Computed values

Within optB86b-vdW, orthorhombic RuCu (Amm2) is found to have a density of electronic states g(E) within roughly 0.2 eV on either side of the Fermi level of 0.967 states/eV per atom.

half-Heusler MnCoTe (-3% uniaxial strain parallel to [111]) was studied in GGA-PBEsol, where its density of electronic states g(E) within roughly 0.2 eV on either side of the Fermi level equals 0.404 states/eV per atom, its mean magnitude of the group velocity on the Fermi surface equals 4.751 10⁵ m/s, its spin polarization near the Fermi level equals 100 %, its highest spin moment of any atom equals 3.409 μB, its E_strain equals 6.825 meV per atom and its uniaxial stress (tension positive) equals -4.631 GPa.

tetragonal Sc3Ni2Zn (P4/mmm) was studied in DFT-LDA (remark: doubtful), where its density of electronic states g(E) within roughly 0.2 eV on either side of the Fermi level equals 0.690 states/eV per atom.

Within LDA (VWN), YPt5Te (P4/mmm) is found to have a density of electronic states g(E) within roughly 0.2 eV on either side of the Fermi level of 0.450 states/eV per atom.

Within SG4, cubic PdZn7 (Fm-3m) is found to have a density of electronic states g(E) within roughly 0.2 eV on either side of the Fermi level of 0.233 states/eV per atom.

tetragonal YMoPb (P4/nmm) (cell parameters taken from YMoGe) was studied in GGA-PBEsol, where its density of electronic states g(E) within roughly 0.2 eV on either side of the Fermi level equals 0.807 states/eV per atom.

GeTe (Cmcm) was studied in r2SCAN+rVV10, where its density of electronic states g(E) within roughly 0.2 eV on either side of the Fermi level equals 0.188 states/eV per atom and its mean magnitude of the group velocity on the Fermi surface equals 5.633 10⁵ m/s.

SrPdSb (P-6m2) (+3% uniaxial strain along [1-100]) was studied in GGA-PBEsol, where its density of electronic states g(E) within roughly 0.2 eV on either side of the Fermi level equals 0.519 states/eV per atom, its mean magnitude of the group velocity on the Fermi surface equals 5.725 10⁵ m/s, its E_strain equals 6.548 meV per atom and its uniaxial stress (tension positive) equals 2.530 GPa.

V3WGa2C2 (P3m1) was studied in MS-PBEl, where its density of electronic states g(E) within roughly 0.2 eV on either side of the Fermi level equals 0.555 states/eV per atom.

CsCo2P2 (I4/mmm) (+1.6% uniaxial strain along [001]) was studied in r²SCAN, where its density of electronic states g(E) within roughly 0.2 eV on either side of the Fermi level equals 0.423 states/eV per atom, its E_strain equals 1.149 meV per atom and its uniaxial stress (tension positive) equals 1.225 GPa.

Within GGA-PBEsol, rhombohedral CSi3Ge4 (R3m) is found to have a density of electronic states g(E) within roughly 0.2 eV on either side of the Fermi level of 0.066 states/eV per atom.

tetragonal NbRuRhAl (I-4m2) was studied in r²SCAN, where its density of electronic states g(E) within roughly 0.2 eV on either side of the Fermi level equals 0.360 states/eV per atom and its mean magnitude of the group velocity on the Fermi surface equals 5.335 10⁵ m/s.

hexagonal V4AgAlC2 (P-6m2) was studied in OFR2, where its density of electronic states g(E) within roughly 0.2 eV on either side of the Fermi level equals 0.574 states/eV per atom.

tetragonal Mg6AlIn (P4/mmm) was studied in HSE12, where its density of electronic states g(E) within roughly 0.2 eV on either side of the Fermi level equals 0.336 states/eV per atom.

Within HSE, tetragonal LaOsSi3 (I4mm) (ε_biax = -2% in the (001) plane) is found to have a density of electronic states g(E) within roughly 0.2 eV on either side of the Fermi level of 0.303 states/eV per atom, an E_strain of 11.05 meV per atom and an average of the two in-plane principal stresses (tension taken as positive) of -5.022 GPa.

Within DFT-LDA, tetragonal HfZrLiZn (P4mm) is found to have a density of electronic states g(E) within roughly 0.2 eV on either side of the Fermi level of 0.966 states/eV per atom and a mean magnitude of the group velocity on the Fermi surface of 2.409 10⁵ m/s.

hexagonal TaRhCo (P63/mmc) was studied in rSCAN, where its density of electronic states g(E) within roughly 0.2 eV on either side of the Fermi level equals 0.907 states/eV per atom.

tetragonal CaLa2InN (P4/mmm) (cell parameters taken from SrLa2InN) was studied in r2SCAN+SOC, where its density of electronic states g(E) within roughly 0.2 eV on either side of the Fermi level equals 0.361 states/eV per atom.

Within DFT-LDA, WNbC2 (Pmm2) (on the lattice of WMoC2) is found to have a density of electronic states g(E) within roughly 0.2 eV on either side of the Fermi level of 0.566 states/eV per atom and a mean magnitude of the group velocity on the Fermi surface of 4.046 10⁵ m/s.

Within r²SCAN, orthorhombic MoCo2 (Cmcm) (pressurized to 20 GPa) is found to have a density of electronic states g(E) within roughly 0.2 eV on either side of the Fermi level of 0.940 states/eV per atom.

Within DFT-LDA, rhombohedral AuInSe2 (R-3m) is found to have a density of electronic states g(E) within roughly 0.2 eV on either side of the Fermi level of 0.128 states/eV per atom.

Within DFT-LDA, monoclinic PdAuZn (Cm) (ε_biax = -0.75% in the (001) plane) is found to have a density of electronic states g(E) within roughly 0.2 eV on either side of the Fermi level of 0.208 states/eV per atom, an E_strain of 1.244 meV per atom and an average of the two in-plane principal stresses (tension taken as positive) of -1.842 GPa.

Within DFT-LDA, TaNb2SiC4 (P3m1) (at 4.5 GPa) is found to have a density of electronic states g(E) within roughly 0.2 eV on either side of the Fermi level of 0.440 states/eV per atom.

trigonal ZrPt2Se6 (P-3m1) (pressurized to 8 GPa) was studied in MGGAC, where its density of electronic states g(E) within roughly 0.2 eV on either side of the Fermi level equals 0.120 states/eV per atom.